* Ta4CN3 (P-6m2): DFT-LDA (remark: doubtful: it includes the strain energy of another functional's geometry) E_form -1.3 eV per atom
* dinickel orthosilicate spinel, point defect As_{Si}, 1/8 substitution: HLE16 cell spin magnetic moment 31 μ_B, maximum spin magnetic moment on a single atom 1.483 μ_B
* VWZr2C4 (11-20) surface (R3m), 6.3 Å thick layer: r2SCAN meta-GGA D(E) averaged from about 0.2 eV below to about 0.2 eV above E_F 0.427 states/eV per atom
* Cu4Co2Ni5 (Cm): EAM (force field) cell volume per atom 11 Å^3/atom